First-principles data

gallium zinc oxide (amorphous, 2 Ga per 1 Zn), O atom (bonded to 1 Ga and 2 Zn; 3.45 Å from the defect) at an O vacancy with one H 3.5 Å away (charge -1; as H on metal; the missing O was bonded to 2 Ga and 1 Zn; the metals nearest to the vacant site are Ga at 1.3 Å, Ga at 1.8 Å, Zn at 2.1 Å, Ga at 3.2 Å and Ga at 3.5 Å) | HSE06 on r²SCAN geometries (remark: such values missed their lab check; a learned potential made the glass; metals trap two of the electrons; the sign means little, as η is near 1) | ¹⁷O NMR quadrupolar coupling parameter C_Q 4.06 MHz